Task: estimate the HSE06+D3(BJ) result for SnTi2Te6 in P-31m.
Answer: lowest ω_opt(Γ) (< 0 if imaginary) 37.39 cm-1

Q: What does PBEsol give for Mg2Cd2Hg2TeS5 in C2, #5 (-1.5% uniaxial strain along [010])?
A: The lowest ω_opt(Γ) (< 0 if imaginary) is 20.83 cm-1.